Simulation summary

r2SCAN+rVV10 gives BaCaBi [I4/mmm] an orbital-resolved DOS at EF for Ba 5d (eV⁻¹ per Ba atom) of 0.16, an orbital-resolved DOS at EF for Ca 3d (eV⁻¹ per Ca atom) of 0.038, an orbital-resolved DOS at EF for Bi 6s (eV⁻¹ per Bi atom) of 0.002 and an orbital-resolved DOS at EF for Bi 6p (eV⁻¹ per Bi atom) of 0.029.
r2SCAN meta-GGA predicts that Li2MnHfS4 [P2/m] has a magnetization M of 0.00 μB/atom.